Calculated properties

Q: What does ωB97M-V//r2SCAN+rVV10 give for AsH3 on the bare In0.5Ga0.5As(110) surface (associative (non-dissociative) adsorption at 0.69 nm⁻²) (remark: the same calculation in r2SCAN+rVV10 missed its lab check; the alloy is an ordered stand-in)?
A: The energy of adsorption, negative when adsorption is favorable is -0.64 eV.